Simulation summary

We ran PBE on CaO2STi (P4/mmm, no. 123) and found that its me* is 0.46 m_e. When PdPtS2Te2 (Pm, no. 6) (+1.6% isotropic strain within the (001) plane) is calculated with r²SCAN+D3(BJ), the volume per atom is 20.9 Å3/atom. When Ge5Pb4Sn (I-4, no. 82) is calculated with PET-OMAD-S (machine-learned potential), the lowest zone-center optical phonon frequency (negative if imaginary) is 31.20 cm^-1. When Hf3N7Zr4 (C2/m, no. 12) (+2% isotropic strain within the (100) plane) is calculated with PBE, the volume per atom is 12.2 Å3/atom. We ran PBE+D2 on Co2OS (P-4m2, no. 115) ((110)-layered antiferromagnetic order) and found that its net spin moment is 0.00 μ_B/atom. We ran BLYP on GeHfO4 (Cmmm, no. 65) and found that its polycrystalline transverse sound velocity is 3.779 km/s and its ΘD (elastic) is 552.5 K. When Ag2Se (Fm-3m, no. 225) (-1.2% isotropic strain within the (001) plane) is calculated with PBEsol, the energy relative to the unstrained structure is 0.213 meV per atom and the half-trace of the in-plane stress tensor (compression negative) is -0.182 GPa. When Al2AsGa2Sb3 (R3m, no. 160) is calculated with PBEsol, the elastic modulus C33 is 112.2 GPa, the elastic modulus C44 is 28.13 GPa, the ν (Hill average) is 0.260, the hardness (Vickers, empirical estimate) is 4.861 GPa, the polycrystalline longitudinal elastic wave velocity vl is 4.536 km/s and the polycrystalline transverse sound velocity is 2.582 km/s. We ran rSCAN on Br3CsI3RbZr (C2, no. 5) (remark: doubtful: it includes the strain energy of another functional's geometry) and found that its formation energy per atom is -1.79 eV per atom. When O3W (P4/nmm, no. 129) (-2% isotropic strain within the (001) plane) is calculated with LDA (remark: doubtful), the hole eff. mass (directional harmonic avg.) is 1.583 m_e. When NiPdSi (F-43m, no. 216) is calculated with PET-OMat-S (machine-learned potential) (remark: without LO-TO splitting), the highest-frequency Γ mode without LO–TO splitting is 280 cm^-1. We ran PBEsol on Li2TaNbO6 (R-3) (+3% biaxial strain in the (0001) plane) (remark: doubtful) and found that its me* is 0.58 m_e. When Ag2Al3Co2 (Cm, no. 8) (-2% uniaxial deformation along [001]) is calculated with PET-OMat-S (machine-learned potential), the volume per atom is 14.6 Å3/atom. We ran r2SCAN on AlCMn3 (Pm-3m, no. 221) (magnetic ordering: ferromagnetic) and found that its net spin moment is 1.75 μ_B/atom. Measurements on AlCMn3 (Pm-3m) find a saturation moment per atom of 0.756 μB. When Ga2GeMgN4 (Pmm2, no. 25) ((001) biaxial strain, ε∥ = +2%, ε⊥ = 0) is calculated with HSE06@PBE, the calculated bandgap is 2.12 eV. When Br3ClK4 (Im-3m, no. 229) is calculated with PBEsol, the lowest zone-center optical phonon frequency (negative if imaginary) is 31.80 cm^-1, the mean clamped-ion dielectric constant is 2.898, the static refractive index n(0) averaged over directions is 1.702 and the double refraction (ne − no) is 0.000. When Pt2Se4Te2V (P-3m1, no. 164) (at 2 GPa) is calculated with PBE+D3(BJ), the (V − V0)/V0 is -2.972 %. When O2Ti (Fd-3m, no. 227) ((001) biaxial strain, ε∥ = +2.25%, ε⊥ = 0) is calculated with LDA, the static dielectric constant is 7.8. Experimentally, unstrained O2Ti (phase not stated) has a static permittivity of 96 (polycrystal, 298 K, at 1 MHz). When GeMnO3 ilmenite is calculated with HSE06, the calculated bandgap is 3.53 eV. When HfZrB2 (P4/mmm) is calculated with r2SCAN, the volume per atom is 14.4 Å3/atom. We ran WC on a nanosheet of C (+0.8% in-plane biaxial strain) and found that its energy relative to the unstrained structure is 3.276 meV per atom and its mean in-plane stress (σxx + σyy)/2 (negative in compression) is 3.294 N/m. When Li2Zn2NP (R3m) is calculated with SevenNet-0 (machine-learned potential), the volume per atom is 13.0 Å3/atom. When Ge3Si7 (Cm) is calculated with PBE, the me* is 0.26 m_e. When AlInLi2Se4 (I-4, no. 82) is calculated with PBEsol, the lattice parameter a is 5.902 Å, the lattice constant c is 11.19 Å, the crystallographic density Dx is 4.019 g/cm³ and the mean nearest-neighbour (NN) spacing is 2.455 Å. When B2 NiAl (Pm-3m) (+1% biaxial strain in the (001) plane, other dimensions held) is calculated with PBE, the mean nearest-neighbour (NN) spacing is 2.522 Å, the d_min(Al–first shell) is 2.522 Å and the maximum first-shell Al–neighbour separation r_max is 2.522 Å. We ran PET-OMat-S (machine-learned potential) on Ge2N8SiSn3 (Pm, no. 6) ((001) biaxial strain, ε∥ = +2%, ε⊥ = 0) and found that its energy relative to the unstrained structure is 11.24 meV per atom and its half-trace of the in-plane stress tensor (compression negative) is 5.969 GPa. We ran r2SCAN on NbTi3Si2Ge2 (Pmm2) (-0.8% biaxial strain in the (001) plane) and found that its maximum first-shell Si–neighbour separation r_max is 2.980 Å and its (001) out-of-plane strain is 0.765 %. We ran HSE06@PBE on β-N4Sn3 (P6_3/m, no. 176) and found that its calculated lowest direct bandgap is 1.313 eV. In the lab, N4Sn3 (γ, spinel, Fd-3m) shows a band gap of 1.55 eV. When BaO6PbTi2 (P4/mmm, no. 123) is calculated with PBEsol, the crystallographic density Dx is 7.209 g/cm³, the mean nearest-neighbour (NN) spacing is 2.139 Å, the lattice parameter a is 5.590 Å, the lattice constant c is 3.953 Å and the mean distance between the barium site and the 12 closest atoms is 2.800 Å. When CO6Si2 (C222, no. 21) is calculated with SevenNet-0+D3(BJ) (machine-learned potential) (remark: without LO-TO splitting), the highest-frequency Γ mode without LO–TO splitting is 1240 cm^-1. When Mg2Cd2S3Se (Cmmm) (+2% biaxial strain in the (010) plane, other dimensions held) is calculated with HSE03, the calculated lowest direct bandgap is 0.782 eV. We ran GLLB-SC on O8SiSn3 (Cmmm, no. 65) and found that its me* is 0.27 m_e.